Computed values

Calculations on the recoil ejection of GeH2 from the surface of Si0.5Ge0.5(100)(2×1) with one H at each end of every dimer, after taking up 1.6 × 10¹⁴ HF/cm² (kick along the outward normal to the group GeH2 as a whole, which has 1 Ge-Ge and 1 Ge-Si bonds to the surface and whose Ge lies 1.34 Å below the highest atom, 1.22 nm² cell at 0 K, one trajectory after a recoil of 5.498 eV) with r²SCAN molecular dynamics yield a change in GeH2 height from 0 to 14.8 fs of 0.54 Å, a change in GeH2 height from 0 to 29.8 fs of 1.02 Å, a change in GeH2 height from 0 to 49.3 fs of 1.5 Å, a change in GeH2 height from 0 to 80.8 fs of 2.01 Å and a change in GeH2 height from 0 to 131.8 fs of 2.51 Å.